Computed values

Q: What does DFT (PBE) give for wurtzite beryllium oxide (under biaxial strain of +1% in the (0001) plane)?
A: The energy relative to the unstrained cell is 3.938 meV/atom and the mean in-plane stress, positive in tension is 6.841 GPa.

Task: estimate the DFT (LDA) result for AlBNP [P-6m2] (-4.5% uniaxial strain along [11-20]).
Answer: energy relative to the unstrained cell 36.43 meV/atom and uniaxial stress, positive in tension -18.66 GPa

Task: estimate the CHGNet 0.3.0 (machine-learned potential) result for orthorhombic Ti2Ta2NbVC6 [Amm2] (-4.5% strain along the [001] axis, no transverse cell relaxation).
Answer: energy relative to the unstrained cell 29.59 meV/atom and uniaxial stress, positive in tension -22.19 GPa

Task: estimate the PET-OMat-S (machine-learned potential) result for tetragonal FeCo3 [P4/mmm] (under biaxial strain of +2% in the (100) plane).
Answer: energy relative to the unstrained cell 9.068 meV/atom and mean in-plane stress, positive in tension 6.424 GPa

Q: What does DFT (PBE) give for rhombohedral ordered Si0.5Ge0.5 [R-3m] (uniaxially strained by +1% along [11-20])?
A: The energy relative to the unstrained cell is 0.907 meV/atom and the uniaxial stress, positive in tension is 1.336 GPa.

Task: estimate the PET-OMat-S (machine-learned potential) result for cubic Cr2AgTe4 [Fd-3m] (under biaxial strain of +1% in the (001) plane).
Answer: energy relative to the unstrained cell 0.916 meV/atom and mean in-plane stress, positive in tension 0.557 GPa

Task: estimate the GFN1-xTB (tight binding) result for RuCo2Ni2Si10 [I4mm] (-2.25% biaxial strain in the (001) plane) (remark: doubtful: it relaxed to a cell whose proportions differ from the given one's by over 8%).
Answer: energy relative to the unstrained cell 3.207 meV/atom and mean in-plane stress, positive in tension -1.614 GPa

Q: What does MACE-MPA-0+D3(BJ) (machine-learned potential) give for hexagonal ordered MoS0.5Se1.5 [P-6m2] ((0001) plane strained biaxially by -1.5%, remaining dimensions unchanged)?
A: The energy relative to the unstrained cell is 7.301 meV/atom and the mean in-plane stress, positive in tension is -4.136 GPa.

Task: estimate the rev-vdW-DF2 result for YGe2SbTe5 [P3m1] (+0.8% uniaxial strain along [0001]).
Answer: energy relative to the unstrained cell 0.300 meV/atom and uniaxial stress, positive in tension 0.415 GPa

Task: estimate the DFT (PBE) result for rhombohedral ordered Sc0.5In0.5N [R-3m] ((0001) plane strained biaxially by -2.4%, remaining dimensions unchanged).
Answer: energy relative to the unstrained cell 21.30 meV/atom and mean in-plane stress, positive in tension -12.19 GPa

Task: estimate the CHGNet 0.3.0 (machine-learned potential) result for trigonal WTeMoO9 [P3m1] (+3% [0001]/[1-100] shear strain).
Answer: energy relative to the unstrained cell 6.985 meV/atom and shear stress 5.176 GPa

Task: estimate the MACE-MPA-0 (machine-learned potential) result for orthorhombic calcium bromide (under biaxial strain of +1.2% in the (100) plane) (remark: doubtful).
Answer: energy relative to the unstrained cell 0.872 meV/atom and mean in-plane stress, positive in tension 0.342 GPa

Q: What does MACE-MPA-0 (machine-learned potential) give for trigonal MnFe5Se6 [P-3m1] (under biaxial strain of -1.2% in the (0001) plane)?
A: The energy relative to the unstrained cell is 1.796 meV/atom and the mean in-plane stress, positive in tension is -1.504 GPa.

Task: estimate the MACE-MPA-0 (machine-learned potential) result for Hf2ZrVO8 [Cmmm] (-1.2% biaxial strain in the (001) plane).
Answer: energy relative to the unstrained cell 3.228 meV/atom and mean in-plane stress, positive in tension -3.502 GPa

Task: estimate the PET-OMAD-S (machine-learned potential) result for NiAs-type titanium monosulfide (under biaxial strain of +1.5% in the (0001) plane).
Answer: energy relative to the unstrained cell 3.809 meV/atom and mean in-plane stress, positive in tension 2.719 GPa

Q: What does EAM (force field) give for trigonal FePtNi4 [P3m1] (under biaxial strain of +1% in the (0001) plane)?
A: The energy relative to the unstrained cell is 2.274 meV/atom and the mean in-plane stress, positive in tension is 3.055 GPa.